DFT results

compound	space group	case	method	remark	κ_lat at room temperature with the defects modeled as pure mass disorder [W/mK]
3C-SiC	No. 216	Na_C, 1×10²⁰ cm⁻³ defects in the +3 charge state, Na displaced from the lattice site on relaxation, without phonon–carrier scattering	r2SCAN + T-matrix and Boltzmann transport	this method missed its lab check on dopants that give free carriers; rough, as an atom is too loosely held to be harmonic	462